DFT results

According to DFT (r2SCAN), tetragonal intermetallic TiPt7 (space group I4/mmm, No. 139) has a Ti 3d partial density of states at the Fermi level per eV per Ti atom of 0.31 and a Pt 5d partial density of states at the Fermi level per eV per Pt atom of 0.88.
At the hybrid DFT (HSE06) level, AgSnTe3 (space group C2/m) shows a theoretical band gap of 0.00 eV.
According to DFT (r2SCAN), tetragonal La2Pt4Ga3P (lanthanum platinum gallium phosphide) (space group P-4m2, No. 115) has a modulus of rigidity of 18.2 GPa, a Young's modulus (Y) of 52.1 GPa, a transverse contraction ratio of 0.43, a mass density of 11.3 g/cm^3, a bulk modulus B of 131 GPa and an elastic anisotropy (universal index) of 26.
At the DFT (r2SCAN) level, tetragonal Al2FeIr2NiV2 (space group P-4m2, No. 115) shows a Fermi-level density of states of 0.68 per eV per atom.
According to r²SCAN+rVV10, C14H26AuF6N10Ni2O4P (space group P-1) has an average Bader volume of H of 5.3 Å³ and an average Bader volume of F of 14.3 Å³.
At the hybrid DFT (HSE06) level, rhombohedral PdO2 (palladium oxide) (space group R-3m, No. 166) shows a theoretical band gap of 2.73 eV.
At the DFT (r2SCAN) level, tetragonal intermetallic NiRh2Ir9 (space group P4/mmm, No. 123) shows a number of electrons in occupied 3d states per Ni atom of 8.7, a DOS-weighted average of E − EF over occupied Ni 3d states of -2.40 eV, a number of electrons in occupied 4d states per Rh atom of 8.1, a DOS-weighted average of E − EF over occupied Rh 4d states of -3.65 eV, a number of electrons in occupied 5d states per Ir atom of 7.8 and a DOS-weighted average of E − EF over occupied Ir 5d states of -3.78 eV.
According to DFT (r2SCAN), Li3Pa3VSe8 (space group R-3m) has an EFG tensor eigenvalue Vzz for Li of 0.03 ×10²¹ V/m², an EFG tensor eigenvalue Vzz for V of -1.43 ×10²¹ V/m², a vanadium electric field gradient (EFG) asymmetry parameter of 0.00, an absolute value of the nuclear quadrupole coupling constant of vanadium of 1.79 MHz and a maximum vanadium nuclear quadrupole resonance (NQR) frequency of 0.384 MHz.
According to DFT (r2SCAN), monoclinic Y2HfO5 (yttrium hafnium oxide) (space group P21/c, No. 14) has a b-axis electron effective mass of 1.5 m_e, an electron mass 10° off the c-axis of 1.8 m_e and a CB effective mass me* at 10° from the a* direction of 6.0 m_e.
At the DFT (r2SCAN) level, orthorhombic Sr2Au5Si3 (strontium gold silicide) (space group Ibam, No. 72) shows an ωp of 3.25 eV, a root mean square (RMS) electron velocity on the Fermi surface of 5.03 ×10⁵ m/s, a product of resistivity and mean free path of 25.6 ×10⁻¹⁶ Ω m², an ωp,min of 3.10 eV, a Drude plasma energy (maximum over directions) of 3.50 eV and a ρλ along the most favorable axis of 21.3 ×10⁻¹⁶ Ω m².
At the hybrid DFT (HSE06) level, tetragonal GaLaO2S (space group P4mm, No. 99) shows a theoretical band gap of 2.54 eV.
At the r²SCAN+U level, delafossite CuFeO2 shows an EFG tensor eigenvalue Vzz for O of 3.05 ×10²¹ V/m², an oxygen electric field gradient (EFG) asymmetry parameter of 0.02, an absolute value of the nuclear quadrupole coupling constant of oxygen of 1.89 MHz and a maximum oxygen nuclear quadrupole resonance (NQR) frequency of 0.566 MHz.